crystal	space group	functional	result
ordered Ge₀.₂₅Si₀.₇₅C	P6₃mc, #186	r2SCAN+rVV10	D_calc 3.98 g/cm3; energy relative to competing phases 91 meV per atom; E_coh 6.32 eV/atom
Mn₄Y₃CaSrNaK₂O₁₆	P1̄, #2	r2SCAN meta-GGA	D_calc 4.72 g/cm3; E_coh 5.46 eV/atom